Computed values

formula & space group & case & theory & remark & result & lab value \\
\hline
CdGeN2 & R3m & - & DFT (PBEsol) & - & K$_0$ 130 GPa & - \\
Hg$_2$SeS & P$\bar{4}$m2 & - & WC & - & enthalpy of mixing ΔH$_{mix}$ from the F$\bar{4}$3m end members HgS and HgSe 5.584 meV atom⁻¹ & - \\
β-Pd$_3$Mg & - & using the TiPd$_3$ cell parameters & DFT (r2SCAN) & - & DOS near E$_F$ (about ±0.2 eV) 0.860 states/eV per atom; average Fermi velocity 3.382 10⁵ m/s; isotropically averaged Drude plasma energy 6.181 eV; ρ × λ (directional average) 8.093 10⁻¹⁶ Ω m² & - \\
InCl (indium(I) chloride) & Cmcm & - & DFT (PBEsol) & - & calculated electronic band gap 0.7 eV & - \\
InPd$_2$Au & P$\bar{3}$m1 & - & PET-MAD-S 1.6 (machine-learned potential) & - & lowest ω$_{opt}$(Γ) (< 0 if imaginary) 69.30 cm^-1 & - \\
antifluorite Rb2Se & Fm-3m & - & DFT (PBEsol) & doubtful & hole conductivity effective mass (directional harmonic mean) 2.345 m0 & - \\
B1 barium sulfide & - & - & GW (G₀W₀@PBE) & - & calculated electronic band gap 3.4 eV & band gap = 4.0 eV \\
hcp Y & P63/mmc & - & DFT (PBE) & - & DOS near E$_F$ (about ±0.2 eV) 1.989 states/eV per atom & - \\
NaPCO & R3m & - & DFT (PBEsol) & - & atomic volume 21 Å³ per atom & - \\
vacancy-ordered double perovskite rubidium hexachlorotitanate & - & - & WC & doubtful & hole conductivity effective mass (directional harmonic mean) 1.779 m0 & - \\
RuAl & R-3m & - & DFT (PBEsol) & - & a-axis lattice constant 4.209 Å; unit-cell edge length c 5.151 Å; calculated density 8.073 g/cm^3; ⟨d$_{NN}$⟩ 2.575 Å; average distance between Ru and its 8 nearest neighbours 2.577 Å & RuAl (CsCl type (B2), Pm-3m): density = 7.87 g/cm³ (theoretical density) \\
zinc-blende GaAs & F-43m & +2.4% uniaxial strain along [110], other dimensions held & Tersoff (force field) & - & strain-induced change in total energy 4.838 meV atom⁻¹; σ$_{uniaxial}$ (tensile > 0) 2.775 GPa & - \\
HgZn$_2$SSe$_2$ & I$\bar{4}$m2 & - & PET-OMat-S (machine-learned potential) & - & polycrystalline shear modulus in the Voigt-Reuss-Hill approximation 23.80 GPa; Young's modulus (Voigt–Reuss–Hill average) 62.26 GPa; C11 89.25 GPa; C12 26.36 GPa; C13 45.05 GPa; C33 75.22 GPa & - \\
Pt$_7$Sb & Fm$\bar{3}$m & - & vdW-DF2 & - & E$_{form}$ 0.0 eV/atom & - \\
TiAgAl2 & P4/mmm & - & DFT (r2SCAN) & - & atomic volume 16 Å³ per atom & - \\
CsCl-type AuMg & - & - & DFT (PBEsol) & - & DOS near E$_F$ (about ±0.4 eV) 0.270 states/eV per atom; highest Γ-point phonon frequency of the simulation cell 260.3 cm^-1 & - \\
NbTaGe$_2$ & P$\bar{6}$m2 & - & DFT (PBEsol) & without LO-TO splitting & ω$_{max}$(Γ) 320 cm^-1 & - \\
BeBa$_2$N$_2$ & I4/mmm & - & DFT (r2SCAN) & doubtful & CBM effective mass 0.47 m0 & - \\
blue gold (In$_2$Au) & - & biaxially strained by +2% in the (111) plane & DFT (PBEsol) & without LO-TO splitting & ω$_{max}$(Γ) 121 cm^-1 & - \\
L10 ZnPt & P4/mmm & pressure: 7.5 GPa & PET-OMAD-S (machine-learned potential) & - & K$_0$ 226 GPa & - \\
Al$_2$InN$_3$ & P3m1 & - & PBE0 & - & calculated electronic band gap 3.0 eV & - \\
AuCu3-type YIn3 & Pm-3m & at 2 GPa & DFT (r2SCAN) & - & EPC constant λ 0.459; electron mean free path at room temperature 10.25 nm & - \\
HgCdS2 & R3m & - & DFT (PBEsol) & - & polycrystalline shear modulus in the Voigt-Reuss-Hill approximation 16.65 GPa; Young's modulus (Voigt–Reuss–Hill average) 45.79 GPa; C11 89.72 GPa; C12 50.15 GPa; C13 44.00 GPa; C33 93.15 GPa & - \\
TaAs$_2$ (tantalum diarsenide) & I4/mmm & - & PET-OMAD-S (machine-learned potential) & - & polycrystalline shear modulus in the Voigt-Reuss-Hill approximation 84.14 GPa; Young's modulus (Voigt–Reuss–Hill average) 211.3 GPa; C11 236.2 GPa; C12 117.8 GPa; C13 77.71 GPa; C33 279.2 GPa & - \\